DFT results

[r2SCAN] Al₄Zr₃C₆ [R-3m, no. 166]: mean coefficient of linear thermal expansion at 100 K = 2.0 10⁻⁶/K, mean coefficient of linear thermal expansion at 200 K = 4.4 10⁻⁶/K, mean coefficient of linear thermal expansion at 300 K = 5.9 10⁻⁶/K, mean coefficient of linear thermal expansion at 400 K = 6.7 10⁻⁶/K, mean coefficient of linear thermal expansion at 500 K = 7.2 10⁻⁶/K, mean coefficient of linear thermal expansion at 700 K = 7.7 10⁻⁶/K
[r2SCAN] MAX-phase GaNb₂C: mean coefficient of linear thermal expansion at 1000 K = 8.1 10⁻⁶/K, mean coefficient of linear thermal expansion at 1300 K = 8.2 10⁻⁶/K
[r2SCAN] VP₄ [C2/c, no. 15]: mean coefficient of linear thermal expansion at 100 K = 2.6 10⁻⁶/K, mean coefficient of linear thermal expansion at 200 K = 6.3 10⁻⁶/K, mean coefficient of linear thermal expansion at 300 K = 7.9 10⁻⁶/K, mean coefficient of linear thermal expansion at 400 K = 8.6 10⁻⁶/K, mean coefficient of linear thermal expansion at 500 K = 8.9 10⁻⁶/K, mean coefficient of linear thermal expansion at 700 K = 9.2 10⁻⁶/K
[r2SCAN] FeB-type MnB: mean coefficient of linear thermal expansion at 100 K = 1.9 10⁻⁶/K, mean coefficient of linear thermal expansion at 200 K = 5.1 10⁻⁶/K, mean coefficient of linear thermal expansion at 300 K = 7.1 10⁻⁶/K, mean coefficient of linear thermal expansion at 400 K = 8.1 10⁻⁶/K, mean coefficient of linear thermal expansion at 500 K = 8.7 10⁻⁶/K, mean coefficient of linear thermal expansion at 700 K = 9.4 10⁻⁶/K
[r2SCAN] Ta₃B₄ [Immm, no. 71]: mean coefficient of linear thermal expansion at 100 K = 2.2 10⁻⁶/K, mean coefficient of linear thermal expansion at 200 K = 4.0 10⁻⁶/K, mean coefficient of linear thermal expansion at 300 K = 5.2 10⁻⁶/K, mean coefficient of linear thermal expansion at 400 K = 6.0 10⁻⁶/K, mean coefficient of linear thermal expansion at 500 K = 6.4 10⁻⁶/K, mean coefficient of linear thermal expansion at 700 K = 6.8 10⁻⁶/K
[r2SCAN+rVV10] orthorhombic SiSe₂ [Ibam, no. 72]: mean coefficient of linear thermal expansion at 100 K = 28.0 10⁻⁶/K, mean coefficient of linear thermal expansion at 200 K = 29.0 10⁻⁶/K, mean coefficient of linear thermal expansion at 300 K = 30.0 10⁻⁶/K
[r2SCAN+U] VO [Pmmn, no. 59]: mean coefficient of linear thermal expansion at 100 K = 2.2 10⁻⁶/K, mean coefficient of linear thermal expansion at 200 K = 6.3 10⁻⁶/K, mean coefficient of linear thermal expansion at 300 K = 8.4 10⁻⁶/K, mean coefficient of linear thermal expansion at 400 K = 9.4 10⁻⁶/K, mean coefficient of linear thermal expansion at 500 K = 10.0 10⁻⁶/K, mean coefficient of linear thermal expansion at 700 K = 10.5 10⁻⁶/K
[r2SCAN] chalcopyrite ZnSiAs₂: mean coefficient of linear thermal expansion at 100 K = 2.7 10⁻⁶/K, mean coefficient of linear thermal expansion at 200 K = 5.5 10⁻⁶/K, mean coefficient of linear thermal expansion at 300 K = 6.5 10⁻⁶/K, mean coefficient of linear thermal expansion at 400 K = 7.0 10⁻⁶/K, mean coefficient of linear thermal expansion at 500 K = 7.2 10⁻⁶/K, mean coefficient of linear thermal expansion at 700 K = 7.4 10⁻⁶/K
[r2SCAN+rVV10] CdHgTe₂ [R3m, no. 160]: mean coefficient of linear thermal expansion at 100 K = 2.0 10⁻⁶/K, mean coefficient of linear thermal expansion at 200 K = 3.8 10⁻⁶/K, mean coefficient of linear thermal expansion at 300 K = 4.1 10⁻⁶/K, mean coefficient of linear thermal expansion at 400 K = 4.3 10⁻⁶/K, mean coefficient of linear thermal expansion at 500 K = 4.4 10⁻⁶/K, mean coefficient of linear thermal expansion at 700 K = 4.4 10⁻⁶/K
[r2SCAN] 4H-ZnS [P6₃mc, no. 186]: mean coefficient of linear thermal expansion at 100 K = 2.4 10⁻⁶/K, mean coefficient of linear thermal expansion at 200 K = 6.0 10⁻⁶/K, mean coefficient of linear thermal expansion at 300 K = 7.2 10⁻⁶/K, mean coefficient of linear thermal expansion at 400 K = 7.8 10⁻⁶/K, mean coefficient of linear thermal expansion at 500 K = 8.0 10⁻⁶/K, mean coefficient of linear thermal expansion at 700 K = 8.3 10⁻⁶/K; vs measured: ZnS (phase not stated): linear thermal expansion coefficient 6.8 10⁻⁶/K (grade ZnS(m))
[r2SCAN] hexagonal Ti₅Si₃: mean coefficient of linear thermal expansion at 1000 K = 9.1 10⁻⁶/K
[r2SCAN] A15 CoV₃: mean coefficient of linear thermal expansion at 100 K = 3.2 10⁻⁶/K, mean coefficient of linear thermal expansion at 200 K = 5.9 10⁻⁶/K, mean coefficient of linear thermal expansion at 300 K = 6.7 10⁻⁶/K, mean coefficient of linear thermal expansion at 400 K = 7.1 10⁻⁶/K, mean coefficient of linear thermal expansion at 500 K = 7.3 10⁻⁶/K, mean coefficient of linear thermal expansion at 700 K = 7.5 10⁻⁶/K
[r2SCAN] Ni2TiAl [Fm-3m]: mean coefficient of linear thermal expansion at 1000 K = 11.9 10⁻⁶/K, mean coefficient of linear thermal expansion at 1300 K = 12.1 10⁻⁶/K
[r2SCAN] CdMg₃O₄ [Pmn2₁, no. 31]: mean coefficient of linear thermal expansion at 1300 K = 7.6 10⁻⁶/K
[r2SCAN] Ru₃Co [P-6m2, no. 187]: mean coefficient of linear thermal expansion at 100 K = 5.1 10⁻⁶/K, mean coefficient of linear thermal expansion at 200 K = 7.8 10⁻⁶/K, mean coefficient of linear thermal expansion at 300 K = 8.5 10⁻⁶/K, mean coefficient of linear thermal expansion at 400 K = 8.9 10⁻⁶/K, mean coefficient of linear thermal expansion at 500 K = 9.0 10⁻⁶/K, mean coefficient of linear thermal expansion at 700 K = 9.2 10⁻⁶/K
[r2SCAN+rVV10] Ga2TeS2 [I41md]: mean coefficient of linear thermal expansion at 1000 K = 9.8 10⁻⁶/K, mean coefficient of linear thermal expansion at 1300 K = 9.9 10⁻⁶/K
[r2SCAN] full-Heusler TiRu₂Si: mean coefficient of linear thermal expansion at 1000 K = 7.3 10⁻⁶/K, mean coefficient of linear thermal expansion at 1300 K = 7.3 10⁻⁶/K
[r2SCAN] Hf₂CN₄ [P-3m1, no. 164]: mean coefficient of linear thermal expansion at 100 K = 4.1 10⁻⁶/K, mean coefficient of linear thermal expansion at 200 K = 6.2 10⁻⁶/K, mean coefficient of linear thermal expansion at 300 K = 7.1 10⁻⁶/K, mean coefficient of linear thermal expansion at 400 K = 7.7 10⁻⁶/K, mean coefficient of linear thermal expansion at 500 K = 8.0 10⁻⁶/K, mean coefficient of linear thermal expansion at 700 K = 8.3 10⁻⁶/K
[r2SCAN] Ga₆Fe₆Sc [Immm, no. 71]: mean coefficient of linear thermal expansion at 1000 K = 14.7 10⁻⁶/K
[r2SCAN] CoNi3Si8 [Pm-3m]: mean coefficient of linear thermal expansion at 1000 K = 10.9 10⁻⁶/K, mean coefficient of linear thermal expansion at 1300 K = 11.0 10⁻⁶/K
[r2SCAN] Ti₂GeSi [P2₁/m, no. 11]: mean coefficient of linear thermal expansion at 1000 K = 10.5 10⁻⁶/K, mean coefficient of linear thermal expansion at 1300 K = 10.7 10⁻⁶/K
[r2SCAN] LaIrIn5 [P4/mmm]: mean coefficient of linear thermal expansion at 100 K = 10.3 10⁻⁶/K, mean coefficient of linear thermal expansion at 200 K = 12.2 10⁻⁶/K, mean coefficient of linear thermal expansion at 300 K = 12.6 10⁻⁶/K, mean coefficient of linear thermal expansion at 400 K = 12.8 10⁻⁶/K, mean coefficient of linear thermal expansion at 500 K = 12.9 10⁻⁶/K, mean coefficient of linear thermal expansion at 700 K = 13.0 10⁻⁶/K
[r2SCAN] Ti7TaC8 [Fm-3m]: mean coefficient of linear thermal expansion at 100 K = 1.7 10⁻⁶/K, mean coefficient of linear thermal expansion at 200 K = 4.3 10⁻⁶/K, mean coefficient of linear thermal expansion at 300 K = 5.9 10⁻⁶/K, mean coefficient of linear thermal expansion at 400 K = 6.7 10⁻⁶/K, mean coefficient of linear thermal expansion at 500 K = 7.2 10⁻⁶/K, mean coefficient of linear thermal expansion at 700 K = 7.6 10⁻⁶/K
[r2SCAN] Rh [Fm-3m, no. 225]: mean coefficient of linear thermal expansion at 100 K = 5.3 10⁻⁶/K, mean coefficient of linear thermal expansion at 200 K = 7.8 10⁻⁶/K, mean coefficient of linear thermal expansion at 300 K = 8.5 10⁻⁶/K, mean coefficient of linear thermal expansion at 400 K = 8.8 10⁻⁶/K, mean coefficient of linear thermal expansion at 500 K = 9.0 10⁻⁶/K, mean coefficient of linear thermal expansion at 700 K = 9.2 10⁻⁶/K; vs measured: linear thermal expansion coefficient 8 10⁻⁶/K (at STP)
[r2SCAN] Al₇BN₈ [Cm, no. 8]: mean coefficient of linear thermal expansion at 1300 K = 6.6 10⁻⁶/K
[r2SCAN] rock-salt VN [Fm-3m]: mean coefficient of linear thermal expansion at 1000 K = 6.9 10⁻⁶/K, mean coefficient of linear thermal expansion at 1300 K = 7.0 10⁻⁶/K
[r2SCAN+U] MoCaO₃ [P2₁/c, no. 14]: mean coefficient of linear thermal expansion at 1000 K = 9.4 10⁻⁶/K
[r2SCAN] HfMn6Ge6 [P6/mmm]: mean coefficient of linear thermal expansion at 1000 K = 13.7 10⁻⁶/K
[r2SCAN] Ba₃SiO₅ [I4/mcm, no. 140]: mean coefficient of linear thermal expansion at 100 K = 14.1 10⁻⁶/K, mean coefficient of linear thermal expansion at 200 K = 17.3 10⁻⁶/K, mean coefficient of linear thermal expansion at 300 K = 18.3 10⁻⁶/K, mean coefficient of linear thermal expansion at 400 K = 18.8 10⁻⁶/K, mean coefficient of linear thermal expansion at 500 K = 19.1 10⁻⁶/K
[r2SCAN] CsCl-type RuSi: mean coefficient of linear thermal expansion at 1000 K = 9.4 10⁻⁶/K, mean coefficient of linear thermal expansion at 1300 K = 9.5 10⁻⁶/K
[r2SCAN] anti-rutile Ti₂N: mean coefficient of linear thermal expansion at 1000 K = 7.7 10⁻⁶/K, mean coefficient of linear thermal expansion at 1300 K = 7.9 10⁻⁶/K
[r2SCAN+U] CrCaP₂O₇ [P-1, no. 2]: mean coefficient of linear thermal expansion at 1000 K = 11.5 10⁻⁶/K